- Y2Pd3Ge2 in C2/m: r2SCAN meta-GGA hyperbolic window width 0.00 eV, mean imaginary dielectric constant ε₂ due to interband transitions at wavelengths of 800 to 2500 nm 31
- La5AsS5 in C2/m: r2SCAN+rVV10 hyperbolic window width 0.00 eV, mean imaginary dielectric constant ε₂ due to interband transitions at wavelengths of 800 to 2500 nm 2.9